RPBE run on Cu self-diffusion along the Σ19 (331)[1-10] symmetric tilt grain boundary in fcc Cu (remark: the same calculation in r2SCAN missed its lab check) finished: Cu vacancy formation energy = 0.73 eV, E^f_SIA (Cu) = 0.70 eV